Computed values

InAl7N8 [Cm, #8], palladium-for-aluminum substitution, ordered alloy, Wyckoff position 2a, coordinated by 4 N at an average distance of 1.91 Å by DD-RSH-CAM -> lowest stable charge -3 e
MgAl2O4 spinel [Fd-3m], Ru on Mg's site by DD-RSH-CAM (remark: a charge may not be stable; a further charge may be stable) -> lowest stable charge -3 e
orthorhombic perovskite PbZrO3 [Pbam, #55], boron-for-zirconium substitution by r²SCAN with HSE06 band edges (remark: a charge may not be stable; a further charge may be stable; this method missed its lab check) -> lowest stable charge -5 e
GaAl7N8 [Cm, #8], strontium-for-gallium substitution, ordered alloy by hybrid DFT (HSE06) (remark: a lower state may be missing; a further charge may be stable; not checked against measurements) -> lowest stable charge -1 e
sphalerite (ZnS), carbon-for-zinc substitution by hybrid DFT (HSE06) (remark: a charge may not be stable) -> lowest stable charge -2 e
monoclinic HfO2 [P21/c, #14], interstitial molybdenum by DD-RSH-CAM (remark: a lower state may be missing; this method missed its lab check) -> lowest stable charge -2 e
As2Se3 [C2/m, #12], interstitial aluminum by hybrid DFT (HSE06) (remark: a lower state may be missing; this method missed its lab check) -> lowest stable charge 0.00 e
monoclinic ZrO2 [P21/c, #14], interstitial tungsten by r²SCAN with HSE06 band edges (remark: a lower state may be missing) -> lowest stable charge -2 e
zircon (ZrSiO4), tantalum-for-zirconium substitution by DD-RSH-CAM (remark: the carriers may be the host's own; a charge may not be stable; this method missed its lab check) -> lowest stable charge -1 e
luzonite Ga3AlAs4 [P-43m], interstitial Zn, an ordered alloy by hybrid DFT (HSE06) (remark: a further charge may be stable; a lower state may be missing; the guest may have taken a host atom's site; this method missed its lab check) -> lowest stable charge 0.00 e
orthorhombic Sb2Se3, interstitial chromium by r²SCAN+rVV10 with HSE06 band edges (remark: a lower state may be missing; a charge may not be stable; a further charge may be stable) -> lowest stable charge -3 e
cubic GaAs, tin-for-arsenic substitution by hybrid DFT (HSE06) (remark: not checked against measurements) -> lowest stable charge -1 e
α-BeO, rhenium-for-beryllium substitution by r²SCAN with HSE06 band edges (remark: a further charge may be stable) -> lowest stable charge -5 e
MgZn7Se8 [F-43m, #216], silver-for-magnesium substitution, ordered alloy by hybrid DFT (HSE06) (remark: a lower state may be missing; a further charge may be stable) -> lowest stable charge -1 e
Al7BN8 [Cm, #8], rhenium-for-aluminum substitution, ordered alloy, Wyckoff position 4b, coordinated by 4 N at an average distance of 1.90 Å by DD-RSH-CAM (remark: the carriers may be the host's own; a charge may not be stable) -> lowest stable charge -3 e
hexagonal MoTe2, interstitial nickel by hybrid DFT (HSE06) (remark: a lower state may be missing; a charge may not be stable; this method missed its lab check) -> lowest stable charge -1 e
3R-MoS2 [R3m, #160], bromine-for-sulfur substitution, lattice site of multiplicity 3 and Wyckoff letter a, bonded to 3 Mo, bond lengths averaging 2.40 Å by DD-RSH-CAM (remark: a charge may not be stable; this method missed its lab check) -> lowest stable charge -1 e
Pb2ZrTiO6 [R3m, #160], nickel-for-titanium substitution by hybrid DFT (HSE06) (remark: a charge may not be stable; the carriers may be the host's own; a further charge may be stable; this method missed its lab check) -> lowest stable charge -4 e
rock-salt PbSe [Fm-3m, #225], interstitial potassium by hybrid DFT (HSE06) (remark: a lower state may be missing; this method missed its lab check) -> lowest stable charge 0.00 e
cubic La2O3, interstitial copper by hybrid DFT (HSE06) (remark: a lower state may be missing; the carriers may be the host's own; a charge may not be stable; a further charge may be stable; this method missed its lab check) -> lowest stable charge -1 e
α-quartz GeO2 [P3121, #152], platinum-for-germanium substitution by hybrid DFT (HSE06) -> lowest stable charge -2 e
BN [F-43m], interstitial Ag by hybrid DFT (HSE06) (remark: a lower state may be missing; a charge may not be stable; the guest may have taken a host atom's site; this method missed its lab check) -> lowest stable charge -3 e
B4C [Cm, #8], interstitial silver by r²SCAN with HSE06 band edges (remark: a lower state may be missing; the guest may have taken a host atom's site) -> lowest stable charge -3 e
Dy2O3 [Ia-3], interstitial B by hybrid DFT (HSE06) (remark: a lower state may be missing; a charge may not be stable; a further charge may be stable; this method missed its lab check) -> lowest stable charge -3 e